TiSeTe, isolated sheet by DFT-PBE (remark: doubtful) => WF 4.82 eV
Hg3S2Te (I-4m2) by PET-OMAD-S (machine-learned potential) => Hill shear modulus 11.08 GPa, VRH-averaged elastic modulus E 30.98 GPa, C11 74.51 GPa, C12 32.17 GPa, C13 46.36 GPa, C33 57.10 GPa